First-principles data

[r²SCAN] Si (space group Fd-3m), Ti on Si's site at the Lomer edge dislocation, Burgers vector 1/2⟨110⟩, line along ⟨110⟩, glide plane (001), core structure: 5/7 ring, one defect per 15.4 Å of line (remark: this method missed its lab check; the crystal between the cell's cores is strongly sheared): binding energy to the dislocation (positive if they attract, charge 0) = 1.32 eV